Simulation summary

Crystal & System & Functional & D(E) averaged from about 0.4 eV below to about 0.4 eV above EF [states/eV per atom] \\
\hline
Nb2CS2 & Sb substituting for S (Sb_S) in a sheet, 7.14% Sb & DFT-PBEsol & 0.278 \\